DFT results

ZrSnS₂Se₂, ultrathin sheet | PBE | length of lattice vector a: 3.731 Å | b-axis length: 6.640 Å | nearest-neighbor distance averaged over all atoms: 2.601 Å | thickness between the outermost atoms: 3.207 Å | shortest S–X distance (X in the first shell): 2.509 Å | longest S bond length in the first coordination shell: 2.833 Å
HfZrTi₂O₈ (P422) | r2SCAN | length of lattice vector a: 5.069 Å | c-axis lattice parameter: 4.876 Å | mass density: 6.539 g/cm3 | nearest-neighbor distance averaged over all atoms: 1.922 Å | shortest O–X distance (X in the first shell): 1.868 Å | longest O bond length in the first coordination shell: 1.868 Å
SnGeSi3 (R3m) | PBEsol | length of lattice vector a: 4.028 Å | c-axis lattice parameter: 49.48 Å | mass density: 3.949 g/cm3 | nearest-neighbor distance averaged over all atoms: 2.412 Å
EuZnAlP₂ (P2₁/m), +0.75% uniaxial strain along [010] | PBE | length of lattice vector a: 6.581 Å | b-axis length: 4.211 Å | c-axis lattice parameter: 7.184 Å | mass density: 5.109 g/cm3 | nearest-neighbor distance averaged over all atoms: 2.528 Å | shortest Zn–X distance (X in the first shell): 2.471 Å